the product complex of the gas-phase ligand exchange Sc(N(CH3)2)3 + Zn(C2H5)2 → Sc(N(CH3)2)2(C2H5) + Zn(N(CH3)2)(C2H5) (singlet) was studied in ωB97X-D3(BJ), where its Sc–N distance (bond broken in the reaction) equals 2.17 angstrom, its Mayer bond order of the Sc–N bond broken in the reaction equals 0.49, its Zn–C distance (bond broken in the reaction) equals 4.75 angstrom, its Mayer bond order of the Zn–C bond broken in the reaction equals 0.00, its Sc-C bond distance (bond that forms during the reaction) equals 2.19 angstrom and its Sc-C Mayer bond order (bond formed by the reaction) equals 0.98.